Compound, Space group, System, Method, Remark, Isotropic ⁶⁹Ga hyperfine coupling a [MHz], Axial ⁶⁹Ga hyperfine coupling b (A∥ = a + 2b) [MHz]
alpha-GaN, -, "Fe_Ga-Hᵢ complex, charge 0, spin 2, about Cs symmetry, nucleus: Ga with 4 N at 1.94 to 1.96 Å, 2.93 Å from the atom with the most spin, mean of 2 alike", DD-PBE0 on HSE06 geometries, the isotropic part lacks core polarization, 8.34, 0.89
monoclinic Ga₂O₃, -, "Al_Ga-V_Ga complex, charge -1, spin 1, on the Ga site with 4 O at a mean 1.84 Å and the Ga site with 4 O at a mean 1.84 Å, about C2h symmetry, nucleus: Ga with 4 O at 1.82 to 1.88 Å, 3.23 Å from the atom with the most spin, mean of 4 alike", HSE, the isotropic part lacks core polarization, -1.57, 0.20
InGaZnO4, P2/m, "W on In's site next to a vacancy of Ga, Ga and Zn ordered in rows, charge +2, spin 1, on the In site with 6 O at a mean 2.19 Å, about C1 symmetry, nucleus: Ga with 5 O at 1.86 to 2.17 Å, 4.01 Å from the atom with the most spin", DD-PBE0 on HSE06 geometries, the isotropic part lacks core polarization, -46.1, -0.49
zinc-blende GaAs, F-43m, "interstitial As, charge 0, spin 1/2, about Cs symmetry, nucleus: Ga with 5 As at 2.44 to 2.72 Å, 2.72 Å from the atom with the most spin, mean of 2 alike", HSE, the isotropic part lacks core polarization, -85.9, -3.55
diamond cubic Si, -, "B_Si-Ga_Si complex, charge -1, spin 1/2, about C3v symmetry, nucleus: Ga with 1 B at 2.32 Å and 3 Si at 2.42 to 2.43 Å, part of the defect, 2.32 Å from the atom with the most spin", DD-PBE0 on HSE06 geometries, probably depends on the cell's size; the isotropic part lacks core polarization, 3.29, 34.6
cubic GaP, -, "V_Ga-V_P complex, charge +1, spin 1/2, about Cs symmetry, nucleus: Ga with 4 P at 2.34 to 2.38 Å, 2.35 Å from the atom with the most spin, mean of 2 alike", DD-PBE0 on HSE06 geometries, the isotropic part lacks core polarization, -35.7, 4.47